DFT results

Calculations on the gas-phase silylation SiH2I2 + SiH2Cl2 → SiH2ISiHCl2 + HI with transition-state theory with Eckart tunneling on ωB97M-V//ωB97X-D3(BJ) (remark: not checked against measurements) yield a base-10 logarithm of the high-pressure-limit probability of reaction per collision at 100 °C of -35.8, a base-10 logarithm of the high-pressure-limit probability of reaction per collision at 200 °C of -29.4, a base-10 logarithm of the high-pressure-limit probability of reaction per collision at 300 °C of -25.1 and a base-10 logarithm of the high-pressure-limit probability of reaction per collision at 400 °C of -22.1.

With transition-state theory with Eckart tunneling on ωB97M-V//ωB97X-D3(BJ), we obtain for the gas-phase protolysis MnCp2 + HBr → MnCpBr + CpH (remark: this method missed its lab check on rates; a ground state's spin is unsure) a base-10 logarithm of the high-pressure-limit probability of reaction per collision at 100 °C of -5.8, a base-10 logarithm of the high-pressure-limit probability of reaction per collision at 200 °C of -5.3, a base-10 logarithm of the high-pressure-limit probability of reaction per collision at 300 °C of -5.0 and a base-10 logarithm of the high-pressure-limit probability of reaction per collision at 400 °C of -4.8.

With transition-state theory with Eckart tunneling on ωB97M-V//ωB97X-D3(BJ), we obtain for the gas-phase ligand exchange Rh(CH2CHCH2)3 + Al(N(CH3)2)3 → Rh(CH2CHCH2)2(N(CH3)2) + Al(CH2CHCH2)(N(CH3)2)2 (remark: not checked against measurements; in ωB97M-V at 300 °C it's limited by the products' separation, so only an upper bound) a base-10 logarithm of the high-pressure-limit probability of reaction per collision at 100 °C of -20.4, a base-10 logarithm of the high-pressure-limit probability of reaction per collision at 200 °C of -15.8, a base-10 logarithm of the high-pressure-limit probability of reaction per collision at 300 °C of -12.8 and a base-10 logarithm of the high-pressure-limit probability of reaction per collision at 400 °C of -11.0.

With transition-state theory with Eckart tunneling on ωB97M-V//ωB97X-D3(BJ), we obtain for the protolytic elimination of CH4 from Sn(CH3)4 + N2H4 to form Sn(NH2NH)(CH3)3 in the gas phase (remark: this method missed its lab check on rates) a base-10 logarithm of the high-pressure-limit probability of reaction per collision at 100 °C of -27.4, a base-10 logarithm of the high-pressure-limit probability of reaction per collision at 200 °C of -22.5, a base-10 logarithm of the high-pressure-limit probability of reaction per collision at 300 °C of -19.3 and a base-10 logarithm of the high-pressure-limit probability of reaction per collision at 400 °C of -17.0.

Calculations on the oxidative addition reaction IrCl3 + CH3OH → IrH(CH3O)Cl3 in the gas phase with transition-state theory with Eckart tunneling on ωB97M-V//ωB97X-D3(BJ) (remark: this method missed its lab check on rates; may be far slower at low pressure; the pair may be trapped as a complex; strong spin-orbit coupling is left out) yield a base-10 logarithm of the high-pressure-limit probability of reaction per collision at 100 °C of -13.2, a base-10 logarithm of the high-pressure-limit probability of reaction per collision at 200 °C of -11.6, a base-10 logarithm of the high-pressure-limit probability of reaction per collision at 300 °C of -10.5 and a base-10 logarithm of the high-pressure-limit probability of reaction per collision at 400 °C of -9.7.

Calculations on the gas-phase ligand-exchange reaction SiH2(OCH3)2 + BH3 → SiH3OCH3 + BH2OCH3 with transition-state theory with Eckart tunneling on ωB97M-V//ωB97X-D3(BJ) (remark: not checked against measurements; overstated, as the saddle lies below the reactants) yield a base-10 logarithm of the high-pressure-limit probability of reaction per collision at 100 °C of -3.8, a base-10 logarithm of the high-pressure-limit probability of reaction per collision at 200 °C of -4.0, a base-10 logarithm of the high-pressure-limit probability of reaction per collision at 300 °C of -4.2 and a base-10 logarithm of the high-pressure-limit probability of reaction per collision at 400 °C of -4.2.

With transition-state theory with Eckart tunneling on ωB97M-V//ωB97X-D3(BJ), we obtain for the abstraction reaction SiCl(CH3)3 + OH → SiCl(CH2)(CH3)2 + H2O in the gas phase a base-10 logarithm of the high-pressure-limit probability of reaction per collision at 100 °C of -3.6, a base-10 logarithm of the high-pressure-limit probability of reaction per collision at 200 °C of -3.6, a base-10 logarithm of the high-pressure-limit probability of reaction per collision at 300 °C of -3.5 and a base-10 logarithm of the high-pressure-limit probability of reaction per collision at 400 °C of -3.5.

With transition-state theory with Eckart tunneling on ωB97M-V//ωB97X-D3(BJ), we obtain for the gas-phase ligand-exchange reaction RuH(O)F3 + BH3 → RuH2(O)F2 + BH2F (remark: not checked against measurements; a species has a lower, rearranged form; overstated, as the saddle lies below the reactants) a base-10 logarithm of the high-pressure-limit probability of reaction per collision at 100 °C of -2.2, a base-10 logarithm of the high-pressure-limit probability of reaction per collision at 200 °C of -2.5, a base-10 logarithm of the high-pressure-limit probability of reaction per collision at 300 °C of -2.7 and a base-10 logarithm of the high-pressure-limit probability of reaction per collision at 400 °C of -2.8.

With transition-state theory with Eckart tunneling on ωB97M-V//ωB97X-D3(BJ), we obtain for the gas-phase abstraction Cu(iPr-amd) + O → Cu(CH3CH(CH2)NC(CH3)NCH(CH3)CH3) + OH (iPr-amd: N,N'-diisopropylacetamidinate) (remark: not checked against measurements; in ωB97M-V at 300 °C it's limited by collisions, so only an upper bound; overstated, as the saddle lies below the reactants; the pair may be trapped as a complex) a base-10 logarithm of the high-pressure-limit probability of reaction per collision at 100 °C of 0.0, a base-10 logarithm of the high-pressure-limit probability of reaction per collision at 200 °C of 0.0, a base-10 logarithm of the high-pressure-limit probability of reaction per collision at 300 °C of 0.0 and a base-10 logarithm of the high-pressure-limit probability of reaction per collision at 400 °C of 0.0.

With transition-state theory with Eckart tunneling on ωB97M-V//ωB97X-D3(BJ), we obtain for the homogeneous gas reaction SiH(CH3)3 + Cl → Si(CH3)3 + HCl (abstraction by Cl) (remark: in ωB97M-V at 300 °C it's limited by collisions, so only an upper bound; overstated, as the saddle lies below the reactants) a base-10 logarithm of the high-pressure-limit probability of reaction per collision at 100 °C of 0.0, a base-10 logarithm of the high-pressure-limit probability of reaction per collision at 200 °C of 0.0, a base-10 logarithm of the high-pressure-limit probability of reaction per collision at 300 °C of 0.0 and a base-10 logarithm of the high-pressure-limit probability of reaction per collision at 400 °C of 0.0.

Calculations on the protolytic elimination of HCl from W(OH)Cl4 + H2O to form W(OH)2Cl3 in the gas phase with transition-state theory with Eckart tunneling on ωB97M-V//ωB97X-D3(BJ) (remark: this method missed its lab check on rates; strong spin-orbit coupling is left out) yield a base-10 logarithm of the high-pressure-limit probability of reaction per collision at 100 °C of -4.8, a base-10 logarithm of the high-pressure-limit probability of reaction per collision at 200 °C of -4.8, a base-10 logarithm of the high-pressure-limit probability of reaction per collision at 300 °C of -4.7 and a base-10 logarithm of the high-pressure-limit probability of reaction per collision at 400 °C of -4.7.

Calculations on the protolytic elimination of HI from MoI4 + HCl to form MoClI3 in the gas phase with transition-state theory with Eckart tunneling on ωB97M-V//ωB97X-D3(BJ) (remark: this method missed its lab check on rates; part of the path wasn't followed, so the barrier may be higher) yield a base-10 logarithm of the high-pressure-limit probability of reaction per collision at 100 °C of -10.5, a base-10 logarithm of the high-pressure-limit probability of reaction per collision at 200 °C of -9.0, a base-10 logarithm of the high-pressure-limit probability of reaction per collision at 300 °C of -8.0 and a base-10 logarithm of the high-pressure-limit probability of reaction per collision at 400 °C of -7.3.